DFT results

* C54-TiSi2(111), Si-terminated: cyclo[CH(SiH2)CHCHCHCH]* → cyclo[CH(SiH)CHCHCHCH]* + H*: optB88-vdW//rev-vdW-DF2 (remark: not checked against measurements) ΔE of reaction with adsorbates at infinite separation -0.24 eV
* a-SiO2 with a surface OH coverage of 4.1 per nm², reaction O-H* + MoCl5 → O-MoCl4* + HCl at a full inhibitor layer of trimethoxy(propyl)silane (bound by Si(nPr)(OMe)3 + H* → SiC5H13O2* + CH4O; 2.8 per nm²), less one molecule per cell,, 10 Pa gas pressure, 1.45 nm² cell: transition-state theory on r²SCAN+rVV10 (remark: not checked against measurements; one patch of a glass that a learned potential made; the slab has a lower form; with estimated vibrations) log10 of the rate coefficient for desorption of the gaseous product in s⁻¹ at 400 °C 12.7, log10 of the reactive sticking coefficient at 400 °C -4.2